DFT results

Si(100)-(2×1) slab fully Cl-capped at the dimers, one Cl per dimer atom, etch step (*Ge)2SiCl2 → the surface without it + SiCl2(g) (SiCl2 leaving; once the site has reacted with 1 Cl2; Ge in place of two of the site's Si neighbours), 1.18 nm² supercell
functional: r²SCAN+rVV10
remark: this method missed its lab check on barriers; a lower path may exist; includes the strain of a crowded layer
energy barrier: 1.14 eV
backward barrier from the adsorbed product state: 0.22 eV
maximum energy climb along the path through desorption, from any state to a later one: 1.23 eV

isolated Ru adatom on Cu(100) with 25% Ir in the top layer
functional: transition-state theory on PBEsol with r²SCAN+rVV10's prefactor
remark: not checked against measurements; the adatom is metastable, as it's lower once it enters or rearranges the surface; the added element's arrangement is assumed
hopping rate per path in the easiest direction at 25 °C: 5.4e-07 s⁻¹
hopping rate per path in the easiest direction at 100 °C: 0.0034 s⁻¹
hopping rate per path in the easiest direction at 250 °C: 71 s⁻¹
hopping rate per path in the easiest direction at 400 °C: 18000 s⁻¹

restructured a-SiO2 with OH groups after adsorption of 4.1 HCl molecules per nm², 1.45 nm² supercell
functional: r²SCAN+rVV10
remark: a rebuilt layer, which a real surface needn't reach; one patch of a glass that a learned potential made
vacuum potential energy step change from the unmodified surface, relative to the deep-slab potential: 0.54 eV

Mo at the (20-21)[1-210] symmetric tilt grain boundary in hcp Ru, one solute atom per 0.72 nm²
functional: RPBE
remark: only its sign in r2SCAN was checked against measurements
change in ideal work of separation per segregant atom, Rice-Wang thermodynamic model, segregant at its most favourable site on either fracture surface (negative if embrittling): -0.18 eV

gas-phase reaction SiH3(nBu) → SiH4 + C4H8, C4H8: 1-butene
functional: transition-state theory on ωB97M(2)//PBE0-D3(BJ)
remark: not checked against measurements
log10(k∞/s⁻¹) at 200 °C: -22.7
log10(k∞/s⁻¹) at 300 °C: -16.4
log10(k∞/s⁻¹) at 400 °C: -12.0

Si3N4(0001) (β phase, NH2 coverage: 6.0 nm⁻², NH coverage: 6.0 nm⁻²), recoil ejection of NH from the surface, recoil: 11.26 eV to whole NH, direction: outward normal, N-Si bonds to surface: 2, depth of group's N below highest atom: 2.35 Å, cell: 1.50 nm², temperature: 0 K, one trajectory
functional: r²SCAN molecular dynamics
E_kin,⊥(NH) at t = 4.62 fs: 9.13 eV
E_kin,⊥(NH) at t = 10.01 fs: 5.63 eV
E_kin,⊥(NH) at t = 16.68 fs: 3.20 eV
E_kin,⊥(NH) at t = 25.04 fs: 2.07 eV
E_kin,⊥(NH) at t = 35.51 fs: 1.36 eV
E_kin,⊥(NH) at t = 50.56 fs: 0.67 eV

bare Pt(111), reaction SiMe3(NMe2) → C5H14NSi* + H* (by C-H scission; SiMe3(NMe2) = (dimethylamino)trimethylsilane), 1.07 nm² cell, gas at 10 Pa
functional: transition-state theory on r²SCAN+rVV10
remark: this method missed its lab check on sticking probabilities; assumes that the H is carried off; its electronic state is in doubt
log10 of the site-normalised net rate (s⁻¹) at 150 °C, parallel reactions not considered: 4.4
log10 of the site-normalised net rate (s⁻¹) at 250 °C, parallel reactions not considered: 4.3
log10 of the site-normalised net rate (s⁻¹) at 350 °C, parallel reactions not considered: 4.3
log10 of the site-normalised net rate (s⁻¹) at 450 °C, parallel reactions not considered: 4.1

gas-phase reaction PH2Br → PH + HBr
functional: transition-state theory on CCSD(T)//ωB97M-V
remark: not checked against measurements; the products need a change of spin
log10(k∞/s⁻¹) at 200 °C: -18.0
log10(k∞/s⁻¹) at 300 °C: -12.3
log10(k∞/s⁻¹) at 400 °C: -8.3